First-principles data

gallium antimonide-I, H_Sb defect, uncharged defect, hydrogen relaxed away from the ideal site, effectively an interstitial with an adjacent vacancy
functional: r2SCAN
distance from H to Ga (the nearest Ga among the neighbors of H and of its starting site): 1.57 Å
distance from H to Ga (the 2nd to 3rd nearest Ga among the neighbors of H and of its starting site): 2.88 Å
distance from H to Sb (the 2 nearest Sb among the neighbors of H and of its starting site): 3.47 Å
distance from H to Ga (the 4th nearest Ga among the neighbors of H and of its starting site): 3.50 Å